ordered Ga0.125Al0.875N (space group Cm, No. 8)
functional: PBEsol+D3
hole mass (harmonic mean over directions): 0.716 m_e

BiPN2Cl4 (space group Cm, No. 8)
functional: HSE06@PBE
calculated band gap: 2.14 eV

Tl2O (dithallium oxide), 2D form, biaxial strain ε∥ = -1.5%
functional: r²SCAN
ionization energy: 5.02 eV

hcp metallic silver (space group P63/mmc, No. 194)
functional: SevenNet-l3i5 (machine-learned potential)
lowest optical phonon at the zone centre (negative if imaginary): 63.50 cm⁻¹

ordered InP0.2Sb0.8 (space group R3m, No. 160), -0.75% uniaxial deformation along [0001]
functional: PBE
lattice constant a: 4.608 Å
lattice constant c: 55.94 Å
density: 5.290 g/cm³
mean distance to the nearest neighbour: 2.778 Å
shortest distance from P to its first shell of neighbours: 2.581 Å
longest distance from P to its first shell of neighbours: 2.743 Å

TaTiN (space group P4/nmm, No. 129), under biaxial strain of -1% in the (100) plane
functional: PBE
lattice constant c: 7.993 Å
density: 10.64 g/cm³
mean distance to the nearest neighbour: 2.210 Å
shortest distance from Ti to its first shell of neighbours: 2.230 Å
longest distance from Ti to its first shell of neighbours: 2.230 Å

Ni3SnPbS2 (space group R-3m), +2% biaxial strain in the (0001) plane
functional: PBE
density of states within about 0.2 eV of the Fermi level: 0.508 states/eV per atom
energy relative to the unstrained cell: 3.879 meV/atom
mean in-plane stress, positive in tension: 1.768 GPa

Cs4SnPI3 (space group P-6m2, No. 187), uniaxial strain ∥ [0001]: +1.5%, transverse dimensions constant
functional: PBE
calculated band gap: 0.00 eV

SnPtS2Se2 (space group P3m1, No. 156)
functional: rVV10
volume: 22.8 Å³ per atom

K2Na2OBr2 (space group I4/mmm)
functional: PBE
formation energy: -1.44 eV per atom

ZrMo3Si4 (space group Pmm2, No. 25)
functional: PBEsol
density: 6.688 g/cm³
mean distance to the nearest neighbour: 2.543 Å
lattice constant a: 3.104 Å
lattice constant b: 7.692 Å
lattice constant c: 5.111 Å
mean distance from the Mo site to its 10 nearest neighbours: 2.737 Å

InAlGaAs3 (space group Cm)
functional: PET-MAD-S 1.6 (machine-learned potential)
bulk modulus: 63 GPa